1. Li3Sc2HfS6 (C2/m): r²SCAN partial DOS of Sc 3d states at EF per eV and Sc atom 0.89, partial DOS of Hf 5d states at EF per eV and Hf atom 1.03, partial DOS of S 3p states at EF per eV and S atom 0.069
2. Na4NiRuO6 (C2): HSE06 computed band gap 2.0 eV
3. CrMnRu2 (Amm2): r²SCAN d ln M/d ln V 1.63, bulk modulus 181 GPa
4. MgPt3(SO4)6 (R3): r²SCAN elastic stiffness constant C11 91.9 GPa, elastic stiffness constant C12 30.0 GPa, elastic stiffness constant C13 36.4 GPa, elastic stiffness constant C33 70.6 GPa, elastic stiffness constant C44 39.0 GPa, elastic stiffness constant C14 -2.9 GPa